DFT results

SrPbTiSnO6 (R3m) (+1.5% uniaxial strain along [0001]) was studied in DFT (PBE) (remark: doubtful), where its harmonic mean of the directional hole effective masses equals 1.370 m₀.
Within DFT (PBEsol), Al3 Ga1 N6 Sc2 (Cm, no. 8) ([100] axis strained uniaxially by -0.5%) is found to have a harmonic mean of the directional hole effective masses of 0.543 m₀, a strain energy per atom of 0.235 meV atom⁻¹ and a uniaxial stress (tension positive) of -1.454 GPa.